First-principles data

- D03 triiron aluminide: r²SCAN density of states N(E) averaged over approximately E_F ± 0.4 eV 0.767 states/eV per atom, spin polarization near the Fermi level -52.43 %, largest atomic spin magnetic moment 2.482 μ_B; vs experiment: ordered moment = 1.46 μB (D03, for Fe, Fe1 site)
- SbTeSe (space group C2/m): GGA-PBEsol volume per atom 31.4 Å3/atom
- La-Y-Rh-In compound LaYRh2In4 (space group C2/m), superlattice period 2 + 2: GGA-PBEsol E_form -0.67 eV per atom
- dichromium phosphide (space group Fm-3m): GGA-PBEsol a-axis length 5.385 Å, density ρ 5.741 g cm⁻³, average nearest-neighbor distance 2.332 Å, P–neighbour distance averaged over the 8 closest atoms 2.332 Å